Calculated properties

optB86b-vdW gives Fe3Si (space group Fm-3m) an E_form of -0.33 eV/atom. As measured, Fe3Si (Fm-3m) has a formation enthalpy of -93.8 kJ/mol (298 K). r²SCAN+SOC gives ScAuSn5 (space group P4/mmm) (on the lattice of ScAuIn5) (remark: doubtful) a N(E) within ~0.2 eV of EF of 0.642 states/eV per atom. MS2 predicts that Sc5Ag4In (space group P4/mmm) has a N(E) within ~0.2 eV of EF of 0.725 states/eV per atom. MACE-MPA-0 (machine-learned potential) gives Mg2TiS4 (space group P-3m1) a bulk modulus B0 of 47 GPa.